AuScS2 (space group R-3m) by DFT-r2SCAN => theoretical density 5.59 g/cm3, energy relative to the most stable decomposition products 24 meV/atom, cohesive energy per atom 4.73 eV per atom
Au3Cd (space group Pm-3m, #221) by DFT-r2SCAN => theoretical density 16.20 g/cm3, energy relative to the most stable decomposition products -5 meV/atom, cohesive energy per atom 2.99 eV per atom, DOS(EF) 0.29 per eV per atom
AgGeSiP3 (space group Cm, #8) by r2SCAN+rVV10 => theoretical density 4.19 g/cm3, energy relative to the most stable decomposition products 32 meV/atom, cohesive energy per atom 3.86 eV per atom
Hf3AlC2 MAX phase by r2SCAN+rVV10 => theoretical density 10.71 g/cm3, energy relative to the most stable decomposition products 2 meV/atom, cohesive energy per atom 7.49 eV per atom, DOS(EF) 0.22 per eV per atom; vs expt.: density 10.65 g/cm³ (theoretical density from lattice parameters)
YScSe3 (space group Cmcm, #63) by DFT-r2SCAN => theoretical density 5.20 g/cm3, energy relative to the most stable decomposition products 23 meV/atom, cohesive energy per atom 5.21 eV per atom
HgInAsSe (space group R3m, #160) by r2SCAN+rVV10 => theoretical density 6.83 g/cm3, energy relative to the most stable decomposition products 24 meV/atom, cohesive energy per atom 2.61 eV per atom
ZrNi5B2 (space group Amm2, #38) by DFT-r2SCAN => theoretical density 8.02 g/cm3, energy relative to the most stable decomposition products 144 meV/atom, cohesive energy per atom 5.49 eV per atom, DOS(EF) 0.40 per eV per atom
LaNbSi3 (space group P63/mmc) by DFT-r2SCAN => theoretical density 5.37 g/cm3, energy relative to the most stable decomposition products 5 meV/atom, cohesive energy per atom 5.55 eV per atom, DOS(EF) 0.51 per eV per atom
RbCuO2 (space group Cmcm) by r2SCAN+U => theoretical density 3.87 g/cm3, energy relative to the most stable decomposition products -32 meV/atom
YPtGa5 (space group P4/mmm) by DFT-r2SCAN => theoretical density 8.15 g/cm3, energy relative to the most stable decomposition products 25 meV/atom, cohesive energy per atom 4.03 eV per atom, DOS(EF) 0.34 per eV per atom
Al2Te3 (space group Cc, #9) by r2SCAN+rVV10 => theoretical density 4.57 g/cm3, energy relative to the most stable decomposition products -19 meV/atom, cohesive energy per atom 3.53 eV per atom; vs expt.: Al2Te3 (defect wurtzite): density 4.5 g/cm³; Al2Te3 (phase not stated): cohesive energy 3.36 eV per atom (heats of formation)
V6Si5 (space group Ibam, #72) by DFT-r2SCAN => theoretical density 5.21 g/cm3, energy relative to the most stable decomposition products 6 meV/atom, cohesive energy per atom 5.24 eV per atom, DOS(EF) 0.61 per eV per atom; vs expt.: V6Si5 (Ti6Ge5 type, Immm): density 5.09 g/cm³